First-principles data

Crystal  Space group  Case  Functional  Calculated bandgap energy [eV]
(10-10)-oriented RbMo3Se3 surface  P6_3/m  film 8.0 angstroms in thickness  LDA  0.00
IrRhZn4Si2  P-6m2  -  HSE06  0.00
CsRb2Ag3As2  R-3m  -  PBEsol  1.21
Y2Ir3Ga  P63/mmc  -  GAM  0.00
(1 1 0)-oriented Fe5Sn surface  C2/m  film 14.2 angstroms in thickness  HSE06  0.00
(0 0 1)-oriented TaPd3 surface  Pmmn  film 14.5 angstroms in thickness  HSE06  0.00
YGe3  Cmcm  (110) surface, 11.8 Å film  HSE06  0.00
Zr2TiS6  C2/m  sheet, 2 layers  LDA  0.53